DFT results

Measurements on Cd (P63/mmc) find a Young's modulus of 55 GPa (298 K). Measurements on Cd (hcp, P63/mmc) find a shear modulus of 25 GPa (300 K, approximate). PBE+D3(BJ) gives cubic Cd (#225) an electronic DOS in a window of about ±0.2 eV centered on the Fermi energy of 0.380 states/eV per atom, a shear modulus (VRH average) of 5.56 GPa, a Young's modulus (Voigt–Reuss–Hill average) of 16.13 GPa, a c11 of 80.70 GPa, a c12 of 42.70 GPa and a c44 of 1.61 GPa. PW91 predicts that Mn2SSe (P3m1) (remark: not the ground state; doubtful) has an electronic DOS in a window of about ±0.2 eV centered on the Fermi energy of 0.235 states/eV per atom and a DOS spin polarization near E_F of -32.03 %. DFT-LDA gives tetragonal B2Nb2Ta (#127) ((001) biaxial strain, ε = +4.5%) an electronic DOS in a window of about ±0.2 eV centered on the Fermi energy of 0.350 states/eV per atom. DFT (PBEsol) predicts that cubic CdCu2Pb (#225) has an electronic DOS in a window of about ±0.2 eV centered on the Fermi energy of 0.312 states/eV per atom, a mean Fermi velocity ⟨v_F⟩ of 11.28 10⁵ m/s, a shear modulus (VRH average) of 0.73 GPa, a Young's modulus (Voigt–Reuss–Hill average) of 2.18 GPa, a c11 of 82.88 GPa and a c12 of 80.45 GPa. DFT-LDA predicts that monoclinic AsBi3Nb2Ta2 (#5) has an electronic DOS in a window of about ±0.2 eV centered on the Fermi energy of 0.276 states/eV per atom. DFT (PBE) gives monoclinic CoRu3Si4 (#6) (under uniaxial strain of +1.5% in the [100] direction) an electronic DOS in a window of about ±0.2 eV centered on the Fermi energy of 0.602 states/eV per atom, a DOS spin polarization near E_F of -2.43 %, a largest single-site spin moment (m_max) of 0.487 μ_B, a strain energy per atom of 2.419 meV per atom and an applied uniaxial stress (σ > 0 for tension) of 3.993 GPa. DFT-LDA gives trigonal CSi3 (#156) an electronic DOS in a window of about ±0.2 eV centered on the Fermi energy of 0.221 states/eV per atom and a mean Fermi velocity ⟨v_F⟩ of 5.575 10⁵ m/s. DFT (PBEsol) predicts that HfZrTiN3 (P3m1) has an electronic DOS in a window of about ±0.2 eV centered on the Fermi energy of 0.353 states/eV per atom.